DFT results

Ag2KSbS3 (P-1, triclinic) by DFT (r2SCAN) => average net Bader charge per K atom 0.84 e, average net Bader charge per Ag atom 0.36 e, average net Bader charge per Sb atom 1.15 e, average net Bader charge per S atom -0.91 e
NiSnTeO6 (P-31c) by r2SCAN+U => average net Bader charge per Ni atom 1.36 e, average net Bader charge per Sn atom 2.65 e, average net Bader charge per Te atom 3.47 e, average net Bader charge per O atom -1.25 e
Sr2PdCu4Ge3 (P-4m2) by DFT (r2SCAN) => average net Bader charge per Sr atom 1.38 e, average net Bader charge per Pd atom -0.56 e, average net Bader charge per Cu atom -0.19 e, average net Bader charge per Ge atom -0.48 e
Pd2MgY6 (Immm, orthorhombic) by DFT (r2SCAN) => average net Bader charge per Y atom 1.01 e, average net Bader charge per Mg atom -1.42 e, average net Bader charge per Pd atom -2.33 e
Al8MgSr3 (R3m, rhombohedral) by DFT (r2SCAN) => average net Bader charge per Sr atom 1.20 e, average net Bader charge per Mg atom 1.43 e, average net Bader charge per Al atom -0.63 e
SnRhLa (Pnma, orthorhombic) by DFT (r2SCAN) => average net Bader charge per La atom 1.36 e, average net Bader charge per Rh atom -1.21 e, average net Bader charge per Sn atom -0.15 e
Ag5CuCa6 (Cmmm, orthorhombic) by DFT (r2SCAN) => average net Bader charge per Ca atom 1.33 e, average net Bader charge per Cu atom -1.32 e, average net Bader charge per Ag atom -1.33 e
Rh5RuSc6 (Cmmm, orthorhombic) by DFT (r2SCAN) => average net Bader charge per Sc atom 1.56 e, average net Bader charge per Ru atom -1.55 e, average net Bader charge per Rh atom -1.56 e